First-principles data

Task: estimate the r²SCAN result for a neutral Xe interstitial defect (Xeᵢ) in Zr₂S₃ (P3̄1c) (40-atom cell, S-rich).
Answer: formation energy 5.7 eV

Task: estimate the PET-OMAD-S (machine-learned potential) result for neutral Ru on the Sc site (Ru_Sc) in ScZrRu₂ (Fm3̄m) (32-atom cell, from the pure elements).
Answer: formation energy 2.6 eV

Q: What does r²SCAN give for a neutral vacant Al site (Va_Al) in InGa₂AlSb₄ (P4̄2m) (32-atom cell, from the pure elements)?
A: The formation energy is 2.7 eV.

Task: estimate the r²SCAN result for a neutral vacant Sc site (Va_Sc) (12-fold site) in Sc₅NCl₈ (C2/m) (28-atom cell, from the pure elements).
Answer: formation energy 1.6 eV

Q: What does SCAN give for a neutral vanadium self-interstitial in Ta₂NbVO₁₀ (Amm2) (28-atom cell, from the pure elements) (remark: doubtful: it includes the strain energy of another functional's geometry)?
A: The formation energy is -2.3 eV.

Task: estimate the r²SCAN result for a neutral vacant Sc site (Va_Sc) in Sc₃O (P6₃22) (24-atom cell, O-rich).
Answer: formation energy 0.0 eV

Task: estimate the HSE06 result for a neutral vacant Ca site (Va_Ca) in CaAuBi (Cmc2₁) (24-atom cell, from the pure elements) (remark: doubtful: it includes the strain energy of another functional's geometry).
Answer: formation energy 2.5 eV

Q: What does HSE06 give for neutral Y on the Zn site (Y_Zn) in YInZnS₃ (Cmcm) (36-atom cell, from the pure elements) (remark: doubtful: the cell's symmetry or starting geometry may have kept it from a lower structure)?
A: The formation energy is -1.2 eV.

Q: What does HSE06 give for a neutral vacant Sc site (Va_Sc) in MgScGa (P31m) (27-atom cell, from the pure elements) (remark: doubtful: it includes the strain energy of another functional's geometry)?
A: The formation energy is 2.9 eV.

Q: What does r²SCAN+rVV10 give for a neutral vacant Nb site (Va_Nb) (site 1 of 5) in TaNb₁₄Rh (P4/mmm) (32-atom cell, from the pure elements)?
A: The formation energy is 3.5 eV.

Q: What does r²SCAN+rVV10 give for a neutral Mo vacancy in MoIrCo3Ni3 (P-4m2) (32-atom cell, from the pure elements)?
A: The formation energy is 1.5 eV.

Task: estimate the PET-OMAD-S+D3(BJ) (machine-learned potential) result for neutral As on the P site (As_P) (site 4 of 5) in In₆GaP₅As₂ (Cm) (42-atom cell, from the pure elements).
Answer: formation energy 0.1 eV